When oxygen-vacancy–nitrogen complex near the amorphous SiO2/amorphous InGaZnO4 interface (model no. 2) (0.5 Å deep in a-InGaZnO4, measured from interface 2) is calculated with HISS (remark: one site in one model; the glass itself may hold the carrier; includes a wider rearrangement of the stack; the same calculation in HSE06 missed its lab check), the E(+3/+2) − EV, with EV of amorphous InGaZnO4 is 0.75 eV.